{"formula": "La5N4", "sg": "Immm", "xc": "r²SCAN", "magnetization M [μB/atom]": 0.00}
{"formula": "IrSbTe", "sg": "P2_13", "xc": "r2SCAN+rVV10", "magnetization M [μB/atom]": 0.00}
{"formula": "FeGaAl", "sg": "P4/nmm", "xc": "r²SCAN", "magnetization M [μB/atom]": 0.00}
{"formula": "SrAgAs", "sg": "P6_3/mmc", "xc": "r²SCAN", "magnetization M [μB/atom]": 0.00}
{"formula": "Ba12CaAu7", "sg": "R-3", "xc": "r²SCAN", "magnetization M [μB/atom]": 0.00}
{"formula": "YTh3", "sg": "C2/m", "xc": "r²SCAN", "magnetization M [μB/atom]": 0.00}
{"formula": "BaCa2O3", "sg": "P-3m1", "xc": "r2SCAN0", "magnetization M [μB/atom]": 0.00}
{"formula": "L12 Pd3Au", "xc": "r²SCAN", "remark": "the magnetic order is undecided", "magnetization M [μB/atom]": 0.19}
{"formula": "Pb2Ti3O8", "sg": "C2/m", "xc": "r2SCAN+rVV10", "magnetization M [μB/atom]": 0.00}
{"formula": "ZrVGe", "sg": "I4/mmm", "xc": "PBEsol", "magnetization M [μB/atom]": 0.00}
{"formula": "Hf15TaO32", "sg": "P1", "xc": "r²SCAN", "remark": "the magnetic order is undecided", "magnetization M [μB/atom]": 0.02}
{"formula": "TiSi2", "sg": "P6_422", "xc": "r²SCAN", "magnetization M [μB/atom]": 0.00}
{"formula": "Mg9Sn5", "sg": "P6_3/m", "xc": "r²SCAN", "magnetization M [μB/atom]": 0.00}
{"formula": "La9Co2Pb3", "sg": "P-3m1", "xc": "r²SCAN", "magnetization M [μB/atom]": 0.00}
{"formula": "Mg24Zn4Ni3SnO32", "sg": "I4/mmm", "xc": "r2SCANh", "remark": "the magnetic order is undecided", "magnetization M [μB/atom]": 0.03}
{"formula": "Lu2Ni2In", "sg": "Cmmm", "xc": "r²SCAN", "magnetization M [μB/atom]": 0.00}